First-principles data

According to SCAN+rVV10, orthorhombic Ga₆PSb₅ (space group #47) (on the lattice of In6PSb5) (remark: doubtful: the cells may differ in a second way, such as a distortion that only some of them made, so their differences needn't come from the stated change) has a DOS within ~0.4 eV of E_F of 0.447 states/eV per atom.
At the BEEF-vdW level, rhombohedral Co₃Nb (space group #166) shows a DOS within ~0.4 eV of E_F of 1.084 states/eV per atom.
At the HSEsol level, Ir2CoPdSi2 (space group P3m1) (-3% biaxial strain in the (0001) plane, other dimensions held) shows a DOS within ~0.4 eV of E_F of 0.274 states/eV per atom, a spin polarization around the Fermi energy of -16.30 % and a largest atomic spin magnetic moment of 1.999 Bohr magnetons.
According to BEEF-vdW, tetragonal Ag₁₀TiHf (space group #139) (-0.5% uniaxial strain along [001]) has a DOS within ~0.4 eV of E_F of 0.581 states/eV per atom.
At the r2SCAN level, tetragonal In₂AuPd₁₁Sc₂ (space group #139) shows a DOS within ~0.4 eV of E_F of 0.568 states/eV per atom.
At the r2SCAN-L level, orthorhombic Pd₂Fe (space group #62) shows a DOS within ~0.4 eV of E_F of 0.778 states/eV per atom, a spin polarization around the Fermi energy of -62.08 % and a largest atomic spin magnetic moment of 3.175 Bohr magnetons.
According to PBEsol, tetragonal Al₂Pt₄MnV (space group #99) (+0.75% shear strain between [100] and [001]) has a DOS within ~0.4 eV of E_F of 0.685 states/eV per atom, a largest atomic spin magnetic moment of 3.601 Bohr magnetons, a strain energy of 0.224 meV/atom and a tangential stress of 0.679 GPa.
According to vdW-DF-cx, tetragonal Nb₄O₅ (space group #137) (+2.4% biaxial strain in the (100) plane, other dimensions held) has a DOS within ~0.4 eV of E_F of 0.369 states/eV per atom.
According to r2SCAN, monoclinic Al₉Cu₂ (space group #14) (+2.25% shear strain between [010] and [100]) has a DOS within ~0.4 eV of E_F of 0.318 states/eV per atom and a tangential stress of 0.665 GPa.
According to r2SCAN, monoclinic Al₇GaN₂As₆ (space group #6) has a DOS within ~0.4 eV of E_F of 0.080 states/eV per atom.
According to r2SCAN, Fe2Co5Ni5 (space group C2/m) (+1% biaxial strain in the (010) plane, other dimensions held) has a DOS within ~0.4 eV of E_F of 0.819 states/eV per atom, a spin polarization around the Fermi energy of -67.04 % and a largest atomic spin magnetic moment of 3.025 Bohr magnetons.
At the LDA level, hexagonal Pt₄UB (space group #191) shows a DOS within ~0.4 eV of E_F of 1.538 states/eV per atom, a spin polarization around the Fermi energy of 75.35 % and a largest atomic spin magnetic moment of 2.021 Bohr magnetons.
At the LDA level, tetragonal Ni₉Fe₂As (space group #123) shows a DOS within ~0.4 eV of E_F of 0.930 states/eV per atom, a spin polarization around the Fermi energy of -43.88 % and a largest atomic spin magnetic moment of 2.863 Bohr magnetons.
According to r2SCAN, cubic CdAuSb (space group #198) has a DOS within ~0.4 eV of E_F of 0.387 states/eV per atom.
According to r2SCAN, tetragonal MnGe₂ (space group #123) (spins ferromagnetic) has a DOS within ~0.4 eV of E_F of 0.419 states/eV per atom, a spin polarization around the Fermi energy of -9.12 % and a largest atomic spin magnetic moment of 3.213 Bohr magnetons.
According to HSE06, Hf4NbS8Te2 (space group P3m1) (+1% uniaxial strain along [11-20]) has a DOS within ~0.4 eV of E_F of 0.247 states/eV per atom.
According to HSE06, orthorhombic Co₂C (dicobalt carbide) (space group #60) (on the lattice of Co2N) has a DOS within ~0.4 eV of E_F of 0.655 states/eV per atom.
At the PBEsol level, Hg6Se5Te (space group P-3m1) (on the lattice of Sn6Se5Te) (remark: doubtful) shows a DOS within ~0.4 eV of E_F of 0.482 states/eV per atom.
According to HSE06, triclinic Al₄NiTi (space group #2) has a DOS within ~0.4 eV of E_F of 0.371 states/eV per atom.
According to r2SCAN+rVV10, trigonal Pt₄HfSe₇Te₃ (space group #156) has a DOS within ~0.4 eV of E_F of 0.262 states/eV per atom.
At the WC level, orthorhombic Al₆RuRh₅ (space group #65) shows a DOS within ~0.4 eV of E_F of 0.184 states/eV per atom.
At the PBEsol level, LaIrSbO6 (space group P-31c) shows a DOS within ~0.4 eV of E_F of 0.487 states/eV per atom, a spin polarization around the Fermi energy of -39.58 %, a largest atomic spin magnetic moment of 0.621 Bohr magnetons and a total-energy difference E − E(ordered P312) of 0.367 meV/atom.
According to PBEsol, rhombohedral GaCo₃Mn₂S₈ (space group #166) (remark: not the ground state) has a DOS within ~0.4 eV of E_F of 0.483 states/eV per atom, a spin polarization around the Fermi energy of -5.27 %, a polycrystalline shear modulus in the Voigt-Reuss-Hill approximation of 39.70 GPa, an E_VRH of 102.7 GPa, an elastic stiffness c11 of 137.6 GPa and an elastic stiffness c12 of 55.74 GPa.
According to r2SCAN, tetragonal Ga₅InFe₂Y₈ (space group #139) (on the lattice of Sc8Fe2InGa5) has a DOS within ~0.4 eV of E_F of 0.414 states/eV per atom.